First-principles data

transition-state theory on rev-vdW-DF2//r²SCAN+rVV10 gives the reaction GeH4(g) → GeH3* + H* (dissociative adsorption) at the two atoms of one dimer (bare Si and bare Si) on clean Si(001)-(2×1) surface, εxx = εyy = +1.5% (2.44 nm² supercell) (remark: r2SCAN+rVV10 missed its lab check on barriers) a log10 of the surface reaction rate constant in s⁻¹, starting from the adsorbed state, at 800 °C of 10.8 and a log10 of the surface reaction rate constant in s⁻¹, starting from the adsorbed state, at 1000 °C of 11.0.

transition-state theory on RPBE//r²SCAN+rVV10 gives the reaction Mg(C5H5)2(g) → MgC5H5* + C5H5* (dissociative adsorption; MgC5H5 goes to the N atom and C5H5 to the In atom) at two bonded surface atoms (bare In and bare N) on clean InN(10-10) surface (1.61 nm² supercell) (remark: r2SCAN+rVV10 missed its lab check on barriers; a higher saddle may lie on the way; the saddle covers only a later part of the step; the saddle may be that of another motion) a log10 of the rate constant in s⁻¹ from an intermediate at 400 °C of 9.3, a log10 of the rate constant in s⁻¹ from an intermediate at 550 °C of 9.9 and a log10 of the rate constant in s⁻¹ from an intermediate at 700 °C of 10.4.

transition-state theory on rev-vdW-DF2//r²SCAN+rVV10 gives the reaction O-H* + Hf(NEtMe)4 → O-Hf(NEtMe)3* + HNEtMe (first ligand exchange) on hydroxylated α-Al2O3(0001), with 15.3 bridging OH per nm² (1.37 nm² cell) (remark: r2SCAN+rVV10 missed its lab check on barriers) a log10 of the surface reaction rate constant in s⁻¹, starting from the adsorbed state, at 100 °C of 7.7, a log10 of the surface reaction rate constant in s⁻¹, starting from the adsorbed state, at 200 °C of 8.8, a log10 of the surface reaction rate constant in s⁻¹, starting from the adsorbed state, at 300 °C of 9.5 and a log10 of the surface reaction rate constant in s⁻¹, starting from the adsorbed state, at 400 °C of 9.9.

transition-state theory on HSE06-D3(BJ)//r²SCAN+rVV10 predicts that the reaction SiCl2(g) + Cl* → SiCl3* (insertion in a surface bond) at a surface Ge atom next to Ge on Cl-terminated Si(001)-(2×1) (2.36 nm² supercell) (remark: not checked against measurements) has a log10 of the surface reaction rate constant in s⁻¹, starting from the adsorbed state, at 800 °C of 10.8 and a log10 of the surface reaction rate constant in s⁻¹, starting from the adsorbed state, at 1000 °C of 10.9.

transition-state theory on HSE06-D3(BJ)//r²SCAN+rVV10 predicts that the etch step (*N)2(*NH)Si(NH2) + HF(g) + NH3(g) → (*N)2SiF(NH2)···*NH2 + NH3(g) (HF adding across the Si-N back bond (to *NH), with NH3 as the proton's relay) on β-Si3N4(0001) surface with 6.0 NH2 and 6.0 NH groups per nm² (1.50 nm² supercell) (remark: r2SCAN+rVV10 missed its lab check on barriers; a lower path may exist) has a log10 of the surface reaction rate constant in s⁻¹ at 25 °C, from the adsorbed state of -14.2, a log10 of the surface reaction rate constant in s⁻¹ at 250 °C, from the adsorbed state of -3.3 and a log10 of the surface reaction rate constant in s⁻¹ at 600 °C, from the adsorbed state of 2.5.

transition-state theory on RPBE//r²SCAN+rVV10 predicts that the reaction O-AlCl2* + H2O → O-AlCl(OH)* + HCl (co-reactant's ligand exchange; following O-H* + AlCl3 → O-AlCl2* + HCl; the grafted Al is bonded to one O and one OH of the surface) on α-cristobalite SiO2(101) with single silanols (one OH per surface Si) at 4.9 per nm² (1.63 nm² supercell) (remark: r2SCAN+rVV10 missed its lab check on barriers; a higher saddle may lie on the way; the products lie above the transition state) has a log10 of the surface reaction rate constant in s⁻¹, starting from the adsorbed state, at 400 °C of 3.1.

transition-state theory on ωB97M-V//r²SCAN+rVV10 predicts that the reaction O-H* + ZrCl4 → O-ZrCl3* + HCl (first ligand exchange) on amorphous HfO2 with 6.7 OH/nm² (1.19 nm² supercell) (remark: r2SCAN+rVV10 missed its lab check on barriers; one patch of a glass that a learned potential made; the saddle may be that of another motion) has a log10 of the surface reaction rate constant in s⁻¹, starting from the adsorbed state, at 100 °C of -4.0, a log10 of the surface reaction rate constant in s⁻¹, starting from the adsorbed state, at 200 °C of -0.2, a log10 of the surface reaction rate constant in s⁻¹, starting from the adsorbed state, at 300 °C of 2.2 and a log10 of the surface reaction rate constant in s⁻¹, starting from the adsorbed state, at 400 °C of 4.0.

transition-state theory on HSE06-D3(BJ)//r²SCAN+rVV10 with a ωB97M-V cluster correction predicts that the reaction S-H* + MoO2Cl2 → S-MoO2Cl* + HCl (first ligand exchange) on Ge(100)-(2×1) with 0.5 ML SH and 0.5 ML H, one of each per dimer, every SH on the same side of the dimer row (1.28 nm² supercell) (remark: r2SCAN+rVV10 missed its lab check on barriers) has a log10 of the surface reaction rate constant in s⁻¹, starting from the adsorbed state, at 300 °C of 5.6 and a log10 of the surface reaction rate constant in s⁻¹, starting from the adsorbed state, at 400 °C of 6.6.

transition-state theory on RPBE//r²SCAN+rVV10 gives the reaction H* + H* → H2(g) (recombinative desorption) at the two atoms of one dimer (Si-H and Si-H) on otherwise clean Si(001)-2×1 with one Ga atom in the nearest like top site not bonded to the site (2.36 nm² supercell) (remark: r2SCAN+rVV10 missed its lab check on barriers) a log10[k(400 °C)/s⁻¹] of -4.1, a log10[k(600 °C)/s⁻¹] of -0.1, a log10[k(800 °C)/s⁻¹] of 2.5 and a log10[k(1000 °C)/s⁻¹] of 4.2.

transition-state theory on rev-vdW-DF2//r²SCAN+rVV10 predicts that the reaction H* + H* → H2(g) (recombinative desorption) at the two atoms of one dimer (Ga-H and As-H) on otherwise clean GaAs(001)-c(4×4)α (dimer located midway along its block, lateral cell area 1.28 nm²) (remark: r2SCAN+rVV10 missed its lab check on barriers; the surface rearranged as it relaxed) has a log10[k(400 °C)/s⁻¹] of 4.7, a log10[k(550 °C)/s⁻¹] of 6.2 and a log10[k(700 °C)/s⁻¹] of 7.3.

transition-state theory on ωB97M-V//r²SCAN+rVV10 with a CCSD(T) cluster correction predicts that the reaction SiH2(g) + H* → SiH3* (insertion in a surface bond) at a surface Si atom on H-covered 4H-SiC(11-20) (1.07 nm² cell) (remark: not checked against measurements) has a log10 of the surface reaction rate constant in s⁻¹, starting from the adsorbed state, at 1100 °C of 12.2, a log10 of the surface reaction rate constant in s⁻¹, starting from the adsorbed state, at 1350 °C of 12.3 and a log10 of the surface reaction rate constant in s⁻¹, starting from the adsorbed state, at 1600 °C of 12.4.

transition-state theory on ωB97M-V//r²SCAN+rVV10 predicts that the reaction NH3(g) + CH3* → NH2* + CH4(g) (exchange with a surface group; the molecule's H atom bonds to the surface group's C atom, and the rest of the molecule stays on the surface) at a surface Sc atom next to Ga on H-terminated GaN(0001) apart from the reaction site (H on 3 of every 4 surface atoms, including a neighbouring Ga, 1.05 nm² slab cell) (remark: not checked against measurements) has a log10 of the surface reaction rate constant in s⁻¹, starting from the adsorbed state, at 700 °C of 9.7, a log10 of the surface reaction rate constant in s⁻¹, starting from the adsorbed state, at 900 °C of 10.1 and a log10 of the surface reaction rate constant in s⁻¹, starting from the adsorbed state, at 1100 °C of 10.5.

transition-state theory on r²SCAN+rVV10 predicts that the reaction HfCl4 → HfCl3* + Cl* (dissociative adsorption) on clean cobalt (0001) surface (0.84 nm² supercell) (remark: this method missed its lab check on barriers) has a log10 of the surface reaction rate constant in s⁻¹, starting from the adsorbed state, at 100 °C of 10.4, a log10 of the surface reaction rate constant in s⁻¹, starting from the adsorbed state, at 200 °C of 10.8, a log10 of the surface reaction rate constant in s⁻¹, starting from the adsorbed state, at 300 °C of 11.0 and a log10 of the surface reaction rate constant in s⁻¹, starting from the adsorbed state, at 400 °C of 11.2.

transition-state theory on rev-vdW-DF2//r²SCAN+rVV10 predicts that the reaction GaMe3 → GaMe2* + Me* (dissociative adsorption) on clean molybdenum (110) surface (1.12 nm² supercell) (remark: r2SCAN+rVV10 missed its lab check on barriers) has a log10 of the surface reaction rate constant in s⁻¹, starting from the adsorbed state, at 100 °C of 11.8.

transition-state theory on rev-vdW-DF2//r²SCAN+rVV10 predicts that the etch step *AlCl2 + *Cl → AlCl3(g) (the Al is an adatom, and takes Cl from the terrace) on RuAl(110) with a terrace Cl coverage of 4.0 nm⁻² (1.00 nm² supercell) (remark: not checked against measurements; its electronic state is in doubt; r2SCAN+rVV10's magnetism here may be an artefact; the products lie above the transition state) has a lg(k/s⁻¹) for passage over the barrier at 25 °C of 8.2, a lg(k/s⁻¹) for passage over the barrier at 250 °C of 10.1 and a lg(k/s⁻¹) for passage over the barrier at 600 °C of 11.1.